DFT results

Crystal; Space group; Case; Method; Remark; EA [eV]
W₂MoS₅Se; Cm; sheet, layer count 2; PBE+D3(BJ); doubtful; 4.1